An O atom (bonded to 1 In and 2 Ga; 2.92 Å from the defect) at an O vacancy holding two H (charge 0; as two H on metals; the missing O was bonded to 2 In and 1 Ga; nearest metals Ga at 1.9 Å, In at 2.0 Å, In at 2.5 Å, Zn at 3.1 Å and Ga at 3.4 Å) in a-InGaZnO$_4$ model prepared by cooling at 3 K/ps was studied in LAK on r2SCAN geometries (remark: such values missed their lab check; a learned potential made the glass), where its C_Q (e²qQ/h) of ¹⁷O equals 5.99 MHz.